Computed values

According to r2SCAN+rVV10, a barium-on-aluminum substitution in tetragonal ordered AlSb0.5As0.5 (#115) (chemically ordered alloy) has a Bader charge on Ba for defect charge state q = +1 of 1.29 e, a Bader charge on Ba for defect charge state q = 0 of 1.28 e and a Bader charge on Ba for defect charge state q = -1 of 1.27 e. According to DFT-r2SCAN, a barium-on-indium substitution in monoclinic ordered In0.125Al0.875N (#8) (chemically ordered alloy) has a Bader charge on Ba for defect charge state q = +1 of 1.35 e and a Bader charge on Ba for defect charge state q = -1 of 1.24 e. At the DFT-r2SCAN level, Ba on In's site in InAl3P4 (P-43m) (an ordered alloy) (remark: this charge state isn't settled) shows a Bader charge on Ba for defect charge state q = +2 of 1.37 e.